We ran GGA-PBEsol on K3Na2Cl5 (Immm) (under uniaxial strain of +1% in the [010] direction, other dimensions fixed) and found that its mean nearest-neighbor separation is 2.906 Å, its distance from chlorine to the closest atom in its first coordination shell is 2.780 Å and its maximum first-shell bond length around chlorine is 3.121 Å. We ran GGA-PBE on VNiSi (P-62m) (on the lattice of VRuSi) and found that its mean nearest-neighbor separation is 2.466 Å and its mean bond length between the Ni site and its 4 nearest neighbours is 2.398 Å. When Hf2ZrNbO8 (Amm2) (shear strain of +3% between the [001] and [010] directions) is calculated with GGA-PBEsol, the mean nearest-neighbor separation is 2.049 Å, the distance from hafnium to the closest atom in its first coordination shell is 2.039 Å and the maximum first-shell bond length around hafnium is 2.519 Å. We ran GGA-PBE on HFeSe2 (Pnnm) (+2% (001) biaxial strain, out-of-plane dimension fixed) and found that its mean nearest-neighbor separation is 1.905 Å, its distance from iron to the closest atom in its first coordination shell is 2.429 Å and its maximum first-shell bond length around iron is 2.493 Å.